Simulation summary

We ran r²SCAN on an O atom (neighbours Ga at 1.80 Å (which has 3 O), Ga at 1.86 Å (5 O), Zn at 2.00 Å (4 O); 3.19 Å from the defect) at an O vacancy holding one H (charge 0; as H on metal; the missing O was bonded to 2 Ga and 1 Zn; nearest metals Ga at 1.7 Å, Ga at 1.8 Å, Zn at 2.0 Å, Zn at 3.8 Å and In at 3.8 Å) in non-crystalline InGaZnO₄ (remark: a learned potential made the glass; it may ionize in a larger cell; this form is never the stable one in HSE06) and found that its net s spin on the atom (in its PAW sphere) is 0.007 electrons and its net p spin on the atom (in its PAW sphere) is 0.073 electrons.